Within r²SCAN+rVV10, a neutral Se atom on Ge's site in (111) face of germanium capped with hydrogen atoms (periodic surface cell, 1.25 nm²) (remark: this method missed its lab check; includes a rearrangement of the surface) is found to have a segregation energy from layer 8 to layer 2, negative if favorable of -0.58 eV and a segregation energy from the eighth atomic layer to the third atomic layer (negative if favourable) of 0.04 eV.